revPBE+D3 run on MgZnSe₂ (P3m1), (112̄0) surface, 4.1 Å thick film finished: conduction band minimum below the vacuum level = 3.0 eV
r2SCAN meta-GGA run on InGa₂As₂Sb (P3m1), (112̄0) surface, 4.3 Å thick film finished: conduction band minimum below the vacuum level = 3.7 eV
DFT (PBE) run on cubic zirconium oxide sulfide, (001) surface, 5.7 Å thick film finished: conduction band minimum below the vacuum level = 3.2 eV
DFT (PBEsol) run on thortveitite-type cadmium diarsenate, (110) surface, 5.5 Å thick film finished: conduction band minimum below the vacuum level = 5.4 eV
HSE06@PBE run on BiYO₃ (P3m1), (112̄0) surface, 3.8 Å thick film finished: conduction band minimum below the vacuum level = 1.8 eV
DFT (PBE) run on CuInSe2 (P3m1), (11-20) surface, 6.1 Å film finished: conduction band minimum below the vacuum level = 4.4 eV; vs measured: CuInSe2 (chalcopyrite, I-42d): electron affinity 4.58 eV (300 K)
DFT (PBEsol) run on GaAlAs₂ (P3m1), (112̄0) surface, 8.0 Å thick film finished: conduction band minimum below the vacuum level = 4.0 eV
AM05 run on anatase hafnium(IV) oxide (I4₁/amd), (110) surface, 7.1 Å thick film finished: conduction band minimum below the vacuum level = 2.2 eV; vs measured: HfO2 (phase not stated): electron affinity 2.7 eV
r2SCAN meta-GGA run on lithium gallium ditelluride (LiGaTe₂) (R3m), (112̄0) surface, 15.4 Å thick film finished: conduction band minimum below the vacuum level = 4.6 eV
r2SCAN meta-GGA run on tetradymite-type Bi2SeTe2 (R-3m), sheet, 2 layers finished: conduction band minimum below the vacuum level = 4.5 eV
DFT (PBEsol) run on strontiofluorite (strontium difluoride), (110) surface, 4.1 Å thick film finished: conduction band minimum below the vacuum level = 1.1 eV
DFT (PBE) run on tungsten(IV) selenide (WSe₂), neutral selenium vacancy (V_Se) in a sheet, 36-atom supercell finished: conduction band minimum below the vacuum level = 3.9 eV
DFT (PBEsol) run on Hf₃TiO₈ (Immm), (001) surface, 10.0 Å thick film finished: conduction band minimum below the vacuum level = 5.5 eV
PBE0@PBE run on MoSeTe (P3̄m1), sheet, 1 ML (remark: doubtful) finished: conduction band minimum below the vacuum level = 3.5 eV
DFT (PBEsol) run on MgZn₂Te₃ (Imm2), (100) surface, 8.7 Å thick film finished: conduction band minimum below the vacuum level = 3.3 eV
DFT (PBE) run on InAlN₂ (P3m1), (112̄0) surface, 5.0 Å thick film finished: conduction band minimum below the vacuum level = 4.4 eV
HSEsol run on Hf₂ZrS₆, sheet finished: conduction band minimum below the vacuum level = 5.1 eV
PBE0@PBE run on HfZrS₄ (C2/m), sheet, 1 ML finished: conduction band minimum below the vacuum level = 4.5 eV
PBE0@PBE run on delta-gallium monoselenide (P6₃mc), sheet, 3 layers thick finished: conduction band minimum below the vacuum level = 3.4 eV; vs measured: GaSe (phase not stated): electron affinity 3.35 eV
r2SCAN+D3(BJ) run on ZrSn2S6 (C2/m), sheet, 2 layers finished: conduction band minimum below the vacuum level = 5.6 eV
rev-vdW-DF2 run on elemental silicon (Si), (110) surface, H-capped slab of thickness 3.8 Å finished: conduction band minimum below the vacuum level = 3.1 eV
PBEsol+D3(BJ) run on Ag₂GeS₃ (Cmc2₁), (100) surface, 5.8 Å thick film finished: conduction band minimum below the vacuum level = 4.1 eV
DFT-LDA run on gallium monophosphide (GaP) (R3̄m), (0001) surface, 6.3 Å thick film finished: conduction band minimum below the vacuum level = 3.4 eV; vs measured: GaP (zincblende, F-43m): electron affinity 3.8 eV (298 K)
PBE+D3 run on disodium tetrasulfide (NaS₂) (I4̄2d), (110) surface, 3.4 Å thick film finished: conduction band minimum below the vacuum level = 2.9 eV
DFT (PBE) run on TaNbO5 (P21/m), (010) surface, 7.7 Å film finished: conduction band minimum below the vacuum level = 4.0 eV
TPSS run on trilithium arsenide (Li₃As) (Fm3̄m), (110) surface, 19.5 Å thick film finished: conduction band minimum below the vacuum level = 2.6 eV
DFT-LDA run on Ga₅PAs₄ (R3m), (112̄0) surface, 6.0 Å thick film finished: conduction band minimum below the vacuum level = 5.0 eV
DFT (PBE) run on SiGeO₄ (P4̄2₁m), (100) surface, 8.7 Å thick film finished: conduction band minimum below the vacuum level = 5.6 eV
PBE0@PBE run on CdZnSSe (R3m), (112̄0) surface, 6.1 Å thick film finished: conduction band minimum below the vacuum level = 3.3 eV
DFT-LDA run on monoclinic ZrO2 (P21/c), (001) surface, 10.4 Å film finished: conduction band minimum below the vacuum level = 4.0 eV; vs measured: ZrO2 (phase not stated): electron affinity 2.4 eV
DFT (PBE) run on BiSb₃ (R3m), (112̄0) surface, 6.6 Å thick film finished: conduction band minimum below the vacuum level = 4.1 eV
PBE+D3(BJ) run on Al5GaSb6 (Cm), (010) surface, 13.2 Å film finished: conduction band minimum below the vacuum level = 3.8 eV